DFT results

wurtzite ZnO (P63mc), Ag on Zn's site next to S on O's site, charge -1, atom: Zn with 3 O at 1.97 to 1.98 Å and 1 S at 2.22 Å, 2.2 Å from the defect by DFT (r2SCAN) -> net Bader charge on Zn in the ground state 1.18 e, Bader charge difference Δq of Zn (defective minus pristine crystal) -0.09 e
the reaction MoO2(acac)2* → MoO2(CH3C(O)CC(CH3)O)(acac)* + H* on Mo(110), acac: acetylacetonate by r2SCAN+rVV10//rev-vdW-DF2 (remark: the same calculation in rev-vdW-DF2 missed its lab check) -> energy barrier for the surface reaction from the adsorbed initial state 0.68 eV, apparent activation barrier, referenced to the gas-phase reactant -5.99 eV
wurtzite Al0.67Sc0.33N with B on 16.7% of the cation sites, (0001) film at +3% biaxial strain, one quasi-random Al24Sc16B8N48 cell, single domain by DFT (PBEsol) (remark: the same calculation in r2SCAN+rVV10 missed its lab check) -> d33,f along the film normal 21.34 pm/V
amorphous SiO2 with 4.1 OH/nm², tris(tert-butoxy)(hydroxy)silane adsorbed, 1.45 nm² cell by transition-state theory on rev-vdW-DF2//r2SCAN+rVV10 (remark: not checked against measurements; one patch of a glass that a learned potential made; the slab has a lower form) -> Arrhenius parameter Ea of molecular desorption at 250 °C 1.35 eV, lg(k_des/s⁻¹), molecular desorption, T = 150 °C 3.6, lg(k_des/s⁻¹), molecular desorption, T = 250 °C 6.7, lg(k_des/s⁻¹), molecular desorption, T = 350 °C 8.8, lg(k_des/s⁻¹), molecular desorption, T = 450 °C 10.3
silicon, Ge-Si pair (Ge_Si–Si_i), charge -1, spin 1/2, about Cs symmetry, nucleus: Si with 3 Si at 2.29 to 2.47 Å and 1 Ge at 2.50 Å, part of the defect, 2.5 Å from the atom with the most spin by r2SCAN on HSE06 geometries (remark: probably depends on the cell's size; sensitive to the k-mesh; the isotropic part lacks core polarization) -> ²⁹Si isotropic hyperfine coupling constant -24.1 MHz, ²⁹Si anisotropic HFCC A_aniso (A∥ = A_iso + 2A_aniso) -15.3 MHz
nickel monosilicide (Pnma, no. 62), P_i diffusion, at rest P takes a site of Ni and pushes that atom out, in the slowest direction, along [001] by RPBE + harmonic transition-state theory on rescaled r2SCAN geometries and vibrations (remark: not checked against measurements; one saddle of the network is mostly a move of host atoms, with an assumed prefactor; most of the impurity would be trapped at vacancies, so a measured diffusivity would be lower; reaching this path from the most stable site may cost more) -> log10 diffusivity (m²/s, T = 100 °C) -28.0, log10 diffusivity (m²/s, T = 400 °C) -18.3, log10 diffusivity (m²/s, T = 800 °C) -13.9, effective activation energy of diffusivity, −kB d(ln D)/d(1/T), at 400 °C 1.59 eV, log10 of the diffusion pre-exponential factor D0 (m²/s) at 400 °C -6.4
OH-covered Cu2O(100) (5.6 bridging OH per nm²), a model for native Cu oxide, inhibitor layer of 3-hexyne (bound by hexyne + H* → C6H11*), 1.43 nm² cell by optB88-vdW//r2SCAN+rVV10 (remark: r2SCAN+rVV10 missed its lab check on layers' densities and losses; this layer may not form) -> areal density at saturation (limit: no sites left, or further molecules bound more than 0.5 eV less strongly than the first) 2.8 molecules per nm²
perovskite cell of 8 BaTiO3 units with 2 of its titanium atoms replaced by hafnium, one quasi-random cell, stress-free, space group Cm, pseudocubic axes a ≤ b ≤ c by r2SCAN+rVV10 (remark: not checked against measurements; includes local shifts around the defects) -> average polar shift of Ti in the a direction 0.075 Å, polar displacement parallel to b averaged over titanium sites 0.075 Å, site-averaged Ti polar displacement δc 0.168 Å
MeSO3H adsorbed on TiN(111), with a full layer of O in the places of the next N, and H on one O in three, coverage 1.08 per nm², intact by r2SCAN+rVV10 (remark: not checked against measurements; an idealized termination; at best metastable, as a reacted form is lower in r2SCAN+rVV10) -> Ead (negative values indicate attraction to the surface) -1.15 eV
substitutional fluorine impurity (F_O) in an amorphous oxide of In and Zn in the atomic ratio 5:1, at an O site originally bonded to Zn at 1.87 Å, Zn at 1.91 Å, In at 2.03 Å by HSE06 (relaxed in HSE06) (remark: a learned potential made the glass; not checked against measurements; one site in one model) -> reaction energy for filling the oxygen vacancy with ½F2 (charge state 0 → +1, Fermi level at the CBM, negative if favorable) -4.70 eV, reaction energy for filling the oxygen vacancy with ½F2 (charge state +2 → +1, Fermi level at the CBM, negative if favorable) -4.39 eV
intermetallic CaAg (Cmcm, no. 63) by r2SCAN + SOC + Boltzmann transport (remark: the same calculation in r2SCAN missed its lab check) -> electrical resistivity due to phonon scattering at 373 K, current along a 19.2 μΩ-cm, ρph along the b axis at 373 K 17.2 μΩ-cm, phonon-limited electrical resistivity along c at 373 K 9.51 μΩ-cm, directionally averaged electron-phonon resistivity at 373 K 13.9 μΩ-cm
gas-phase dissociative electron attachment e⁻ + GeMe3(acac) → GeMe2(acac)⁻ (rearranged) + CH3, acac: acetylacetonato by ωB97M-V//ωB97X-D3(BJ) (remark: not checked against measurements) -> thermodynamic energy threshold E_thr at 0 K 1.15 eV
amorphous Si2N2O substrate exposing 1.7 NH2, 3.4 OH and 3.4 NH sites per square nanometer, reaction N-H* + Ge2H6 → N-GeH2(GeH3)* + H2, 1.18 nm² cell by r2SCAN+rVV10 (remark: not checked against measurements; its edge-sharing tetrahedra may be unusually reactive; one patch of a glass that a learned potential made; the slab has a lower form) -> reaction energy from the separated reactants to the adsorbed products -0.02 eV, overall reaction energy, separated reactants to separated products -0.03 eV
w-AlN:Lu with Lu at 33.3% of cation sites, (0001) film at +2% biaxial strain, one quasi-random Al32Lu16N48 cell, lowest unconstrained path found for polarization reversal in 48 formula units by DFT (PBEsol) (remark: not checked against measurements) -> energy barrier for polarization reversal 46.5 meV per formula unit
180° DW on (10-10) in wurtzite-type Al0.083Ga0.917N, the zigzag inversion boundary IDB*, one random arrangement of 216 sites by r2SCAN+rVV10 (remark: not checked against measurements) -> domain-wall energy 341 mJ/m², mean energy barrier for one-step propagation of a planar domain wall 573 mJ/m²
amorphous SiOCN with 11% H (modelled as Si40O40N18C10H14), reaction Si-C + H2 → Si-H + H-C of one molecule with one Si-C bond, at one 1.98 Å bond picked for a low product, with the attacked Si bonded to 3 O and 1 C, and the leaving C to 2 H and 2 Si at angles of 101°, 102° and 140° to the bond by r2SCAN+rVV10 (remark: this method missed its lab check on reaction energies; the glass is a bond-switching model) -> ΔrG at 25 °C and gas partial pressures of 1 bar each -1.57 eV, ΔrG at 400 °C and gas partial pressures of 1 bar each -1.13 eV, ΔrG at 900 °C and gas partial pressures of 1 bar each -0.53 eV